SrLa7GaAl7O24 in R3, (2-1-13) surface; DFT (r2SCAN); surface energy per unit area: 1.49 J/m^2
Be₈PbGe₇P₁₆ in P4̄, No. 81, (100) facet; DFT (r2SCAN); surface energy per unit area: 1.04 J/m^2
Ni₂Pd₃Pt₅ in P4/mmm, No. 123, (001) facet; DFT (r2SCAN); surface energy per unit area: 1.76 J/m^2
Nb₂WC₃ in P6̄2m, No. 189, (213̄1) facet; DFT (r2SCAN); surface energy per unit area: 2.72 J/m^2
Pd4Bi in R-3m, (10-11) surface; DFT (r2SCAN); surface energy per unit area: 1.16 J/m^2
K₃Bi₂(AsO₄)₃ in C2/c, No. 15, (100) facet; DFT (r2SCAN); surface energy per unit area: 0.55 J/m^2
ordered ZnSn₀.₅Si₀.₅As₂ in I4̄, No. 82, (121) facet; DFT (r2SCAN); surface energy per unit area: 0.75 J/m^2
diselenium pentoxide (Se₂O₅) in P2₁/c, No. 14, (101̄) facet; r2SCAN+rVV10; surface energy per unit area: 0.19 J/m^2
HfNiB₂ in Cmcm, No. 63, (150) facet, spin polarisation off; DFT (r2SCAN); surface energy per unit area: 2.77 J/m^2
AlSiCN in P3m1, No. 156, (112̄0) facet; DFT (r2SCAN); surface energy per unit area: 2.66 J/m^2
Hf₃Ge₂As₄ in Pnma, No. 62, (102) facet; r2SCAN+rVV10; surface energy per unit area: 1.36 J/m^2
MoReSi3 in I4mm, (105) surface; DFT (r2SCAN); surface energy per unit area: 2.04 J/m^2
Ca₂Lu₃GaSi₂O₁₂ in I4₁/acd, No. 142, (110) facet; DFT (r2SCAN); surface energy per unit area: 1.71 J/m^2
TiPd₃Cu₂ in P3̄m1, No. 164, (0001) facet; DFT (r2SCAN); surface energy per unit area: 1.65 J/m^2
Li₁₀SrLa₄Al₄SiO₂₀ in Cm, No. 8, (100) facet; DFT (r2SCAN); surface energy per unit area: 1.30 J/m^2
Y₆CdTcSi₈O₂₈ in P1, No. 1, (011) facet; DFT (r2SCAN); surface energy per unit area: 1.22 J/m^2
TaMo₃Au₂ in P2₁/m, No. 11, (001) facet; DFT (r2SCAN); surface energy per unit area: 1.03 J/m^2
ScFe₃Si₂ in P6/mmm, No. 191, (213̄0) facet; DFT (r2SCAN); surface energy per unit area: 2.34 J/m^2
BaTaO₃ in Pm3̄m, No. 221, (310) facet; r2SCAN+rVV10; surface energy per unit area: 1.49 J/m^2
FeB-type titanium monoboride, (112) facet; DFT (r2SCAN); surface energy per unit area: 3.31 J/m^2
Y₃ZrPt₁₂ in P4/mmm, No. 123, (113) facet; DFT (r2SCAN); surface energy per unit area: 1.90 J/m^2
FeTa₃₅N₁₈ in Cm, No. 8, (001) facet; DFT (r2SCAN); surface energy per unit area: 2.86 J/m^2
Bi₈Ge₃O₁₈ in P1, No. 1, (102) facet; DFT (r2SCAN) (remark: perhaps lowered by a distortion); surface energy per unit area: 0.38 J/m^2
Li7MgBi in P3m1, (20-21) surface; r2SCAN+rVV10; surface energy per unit area: 0.63 J/m^2
GdAg11GaAs3Se16 in Cm, (110) surface; r2SCAN+rVV10 (remark: may be polar); surface energy per unit area: 0.40 J/m^2
LiZrTiTaC₂S₂ in R3m, No. 160, (0001) facet; DFT (PBEsol); surface energy per unit area: 0.76 J/m^2
La2NS in R-3m, (10-17) surface; DFT (PBEsol); surface energy per unit area: 0.96 J/m^2
Sm₃Ru₄Ge₁₃ in Pm3̄n, No. 223, (100) facet; DFT (r2SCAN); surface energy per unit area: 1.21 J/m^2
Al₃O₃(PO₄) in C2, No. 5, (100) facet, alternative termination; DFT (r2SCAN); surface energy per unit area: 2.42 J/m^2
CsW3Te3 in P63/m, (11-20) surface; r2SCAN+rVV10; surface energy per unit area: 0.33 J/m^2
ScTa₄Ge₃ in I4/mcm, No. 140, (310) facet; DFT (r2SCAN); surface energy per unit area: 1.94 J/m^2
MgZnGaSbN₄ in Pc, No. 7, (110) facet; DFT (r2SCAN); surface energy per unit area: 1.39 J/m^2